Ca4Ru [Pm-3m] was studied in DFT-LDA, where its Poisson's ratio (Hill) equals 0.290, its polycrystalline P-wave velocity equals 4.630 km s⁻¹, its transverse wave speed cT in a polycrystalline solid equals 2.519 km s⁻¹ and its Debye temperature from elastic constants equals 266.2 K.
MgHf3C [Pm-3m, cubic] was studied in DFT-LDA, where its Poisson's ratio (Hill) equals 0.223, its polycrystalline P-wave velocity equals 5.141 km s⁻¹, its transverse wave speed cT in a polycrystalline solid equals 3.069 km s⁻¹ and its Debye temperature from elastic constants equals 388.0 K.
Ca2TiGeO6 [Fm-3m, cubic] was studied in GGA-PBEsol, where its Poisson's ratio (Hill) equals 0.250, its polycrystalline P-wave velocity equals 8.757 km s⁻¹, its transverse wave speed cT in a polycrystalline solid equals 5.058 km s⁻¹ and its Debye temperature from elastic constants equals 754.8 K.
KBaV2O6 [Fm-3m, cubic] was studied in GGA-PBEsol, where its Poisson's ratio (Hill) equals 0.232, its polycrystalline P-wave velocity equals 8.106 km s⁻¹, its transverse wave speed cT in a polycrystalline solid equals 4.790 km s⁻¹ and its Debye temperature from elastic constants equals 704.0 K.